1. In2Ga3AsP4 in No. 160: PET-OMat-S+D3(BJ) (machine-learned potential) (remark: without LO-TO splitting) ω_max(Γ) 370 cm^-1
2. SrHg3Ga in I4mm, on the lattice of SrZn3Ga: r²SCAN (remark: without LO-TO splitting) ω_max(Γ) 282 cm^-1
3. ZrSi5C6 in No. 146: PET-OMAD-S (machine-learned potential) (remark: without LO-TO splitting) ω_max(Γ) 855 cm^-1
4. InGa5Te3Se3 in Cm, -2% uniaxial strain along [010]: rVV10 (remark: without LO-TO splitting) ω_max(Γ) 270 cm^-1
5. Sn3TeSe5 in No. 146, +1.5% (0001) biaxial strain: optPBE-vdW (remark: without LO-TO splitting) ω_max(Γ) 214 cm^-1
6. RbLiTeF6 in No. 149: PBEsol+D3 (remark: without LO-TO splitting) ω_max(Γ) 504 cm^-1
7. Na3SbS2Se2 in Fmm2: PET-OMAD-S (machine-learned potential) (remark: without LO-TO splitting) ω_max(Γ) 365 cm^-1
8. WPt4Al3 in No. 123: EAM (force field) (remark: doubtful: it relaxed to a cell whose proportions differ from the given one's by over 8%; without LO-TO splitting) ω_max(Γ) 296 cm^-1